DFT results

Crystal	Space group	Method	Remark	Result
rubidium tetrachlorogallate	Pnma	r2SCAN and r2SCAN+rVV10	has imaginary modes	electronic dielectric constant 2.56; real part of the refractive index 1.60; optical anisotropy Δn 0.007; reflectance in the transparent region below the gap 0.053; high-frequency polarizability α_∞ 14.4 Å³ per formula unit; largest ω_LO among the polar modes 410 cm-1
FeGaF6	R-3	r2SCAN+U and HSE06	-	electronic dielectric constant 2.35; ionic contribution to the dielectric constant 4.83; real part of the refractive index 1.53; optical anisotropy Δn 0.015; reflectance in the transparent region below the gap 0.044; high-frequency polarizability α_∞ 7.14 Å³ per formula unit